Simulation summary

HSE06 predicts that orthorhombic perovskite BiInO₃ (Pna2₁, no. 33) has a calculated band gap of 4.18 eV. HSE06 predicts that Ba₂O₆ReTl (C2/m, no. 12) has a calculated band gap of 2.84 eV. r2SCANh gives Bi₇Ga₁₅O₃₆PbPd (P1, no. 1) a calculated band gap of 2.64 eV. r2SCAN+rVV10 gives CaCsSb (P4/nmm, no. 129) a calculated band gap of 2.03 eV. r2SCAN+D4 gives AgAu₃Pt₂ (Cmcm, no. 63) a calculated band gap of 0.00 eV. r2SCAN+U predicts that Ba₄CrNi₃O₂₈P₈ (P1, no. 1) has a calculated band gap of 2.95 eV. r2SCAN gives Al₆MgO₁₆TiZn₄ (R3̄m, no. 166) a calculated band gap of 2.93 eV. HSE06 gives Br₅Pr₂ (P2₁/m, no. 11) (remark: 4f levels left out) a calculated band gap of 0.92 eV. HSE06 predicts that Ca₉O₁₂Y₂ (C2/m, no. 12) has a calculated band gap of 5.05 eV. r2SCAN predicts that AcAl₉Fe₂ (P6/mmm, no. 191) has a calculated band gap of 0.00 eV. HSE06 predicts that GaN₃Y₄ (P6₃/mmc, no. 194) has a calculated band gap of 0.00 eV. G0W0 with spin-orbit coupling gives SeO2 (Pbcm) a calculated band gap of 5.33 eV.